Q: What does r²SCAN give for Pm2GaSbO7 [Imma]?
A: The nearest neighbours (Sb–O) is 1.98 Å, the nearest neighbours (Ga–O) is 2.00 Å and the nearest neighbours (Pm–O) is 2.23 Å.